- MgZn$_2$F$_6$ (P4$_2$/mnm): r2SCAN conduction-band density-of-states effective mass 0.50 m_e, conduction band effective density of states N$_c$ at 300 K 8.9e+18 cm^-3, energy separation between the two lowest conduction bands 1.89 eV, effective hole mass 3.4 m_e, DOS effective mass m*$_{DOS}$ (holes) 14 m_e, effective DOS N$_v$ (T = 300 K) 1.3e+21 cm^-3
- KAs$_4$O$_6$(N$_3$) (P6/mmm): r2SCAN conduction-band density-of-states effective mass 0.47 m_e, conduction band effective density of states N$_c$ at 300 K 8.1e+18 cm^-3, energy separation between the two lowest conduction bands 0.41 eV, effective hole mass 2.6 m_e, DOS effective mass m*$_{DOS}$ (holes) 5.3 m_e, effective DOS N$_v$ (T = 300 K) 3.1e+20 cm^-3
- CsHS$_2$O$_7$ (P$\bar{1}$): r2SCAN conduction-band density-of-states effective mass 0.59 m_e, conduction band effective density of states N$_c$ at 300 K 1.1e+19 cm^-3, energy separation between the two lowest conduction bands 1.07 eV, effective hole mass 14 m_e, DOS effective mass m*$_{DOS}$ (holes) 13 m_e, effective DOS N$_v$ (T = 300 K) 1.1e+21 cm^-3
- C11H7N5 (Cc): r2SCAN+rVV10 conduction-band density-of-states effective mass 6.3 m_e, conduction band effective density of states N$_c$ at 300 K 3.9e+20 cm^-3, energy separation between the two lowest conduction bands 0.05 eV, effective hole mass 3.8 m_e, DOS effective mass m*$_{DOS}$ (holes) 5.9 m_e, effective DOS N$_v$ (T = 300 K) 3.6e+20 cm^-3
- SrZnV$_2$O$_7$ (P2$_1$/c): r2SCAN conduction-band density-of-states effective mass 3.5 m_e, conduction band effective density of states N$_c$ at 300 K 1.6e+20 cm^-3, energy separation between the two lowest conduction bands 0.01 eV, effective hole mass 5.7 m_e, DOS effective mass m*$_{DOS}$ (holes) 9.2 m_e, effective DOS N$_v$ (T = 300 K) 7e+20 cm^-3
- RbHgCl$_3$ (C2/m): r2SCAN+rVV10 conduction-band density-of-states effective mass 0.57 m_e, conduction band effective density of states N$_c$ at 300 K 1.1e+19 cm^-3, energy separation between the two lowest conduction bands 0.83 eV, effective hole mass 2.8 m_e, DOS effective mass m*$_{DOS}$ (holes) 3.1 m_e, effective DOS N$_v$ (T = 300 K) 1.3e+20 cm^-3
- CsBa$_2$Ni$_2$H$_{11}$ (I4/mmm): r2SCAN conduction-band density-of-states effective mass 0.76 m_e, conduction band effective density of states N$_c$ at 300 K 1.7e+19 cm^-3, energy separation between the two lowest conduction bands 1.07 eV, effective hole mass 1.3 m_e, DOS effective mass m*$_{DOS}$ (holes) 6.7 m_e, effective DOS N$_v$ (T = 300 K) 4.4e+20 cm^-3
- SmOBr (P4/nmm): r2SCAN+rVV10 conduction-band density-of-states effective mass 0.74 m_e, conduction band effective density of states N$_c$ at 300 K 1.6e+19 cm^-3, energy separation between the two lowest conduction bands 0.31 eV, effective hole mass 1.9 m_e, DOS effective mass m*$_{DOS}$ (holes) 3.8 m_e, effective DOS N$_v$ (T = 300 K) 1.8e+20 cm^-3